r2SCAN gives the (0001) surface of hcp Ag [P63/mmc] (7.1 Å film) a D(E) averaged from about 0.2 eV below to about 0.2 eV above EF of 0.283 states/eV per atom. PBE predicts that Ga2Al3P2As3 [Cm] has a ΔEf of -0.5 eV per atom. PBE gives the (100) KLaTi2O6 surface [#121] (slab thickness = 10.9 Å) (remark: doubtful: it includes the strain energy of another functional's geometry) a surface energy γ of 0.8 J/m2. MACE-MPA-0 (machine-learned potential) predicts that the (11-20) TlAlPAs surface [#156] (slab thickness = 4.1 Å) has a surface energy γ of 0.4 J/m2. PBE0@PBE predicts that InAlZnO4 [#160] has a theoretical VBM–CBM gap of 4.3 eV. PET-MAD-S 1.6 (machine-learned potential) predicts that HgZn3Te2Se2 [#8] has a transverse elastic wave velocity in the polycrystal of 1.842 km/s and a Debye temperature derived from elastic moduli of 204.0 K. optB88-vdW predicts that the (001) W5Mo2 surface [#12] (slab thickness = 5.3 Å) (remark: doubtful: it includes the strain energy of another functional's geometry) has a surface energy γ of 3.6 J/m2. r2SCAN predicts that Ti2ReB2 [#127] has a D(E) averaged from about 0.4 eV below to about 0.4 eV above EF of 0.275 states/eV per atom. PBE predicts that Al2In2PAs2Sb [#25] has an a of 4.250 Å, a b lattice parameter of 8.503 Å and a length of lattice vector c of 6.000 Å. revPBE+D3(BJ) predicts that the (11-20) CdHgSSe surface [#160] (slab thickness = 8.5 Å) has a surface energy γ of 0.5 J/m2. PBE gives the (010) GaAlN2 surface [#26] (slab thickness = 5.4 Å) (remark: doubtful: it includes the strain energy of another functional's geometry) a surface energy γ of 1.7 J/m2. LDA gives the (11-20) ZrNbN2 surface [#187] (slab thickness = 9.2 Å) (remark: doubtful: it includes the strain energy of another functional's geometry) a surface energy γ of 2.8 J/m2. PBE predicts that the (11-20) surface of Si2GeSn [P3m1] (8.2 Å film, hydrogen-capped) has a theoretical min. direct gap of 1.714 eV. LDA gives the (001) LiNbO3 surface [#15] (slab thickness = 19.6 Å) an E_vac − E_CBM of 3.6 eV. In the lab, LiNbO3 (R3c) shows an electron affinity of 1.5 eV. r2SCAN gives the (100) Sr2HfZrO6 surface [#87] (slab thickness = 5.8 Å) an E_vac − E_CBM of 1.3 eV. PBEsol gives the (100) Ti3Cr2N5 surface [#12] (slab thickness = 12.6 Å) an electron work function of 4.6 eV.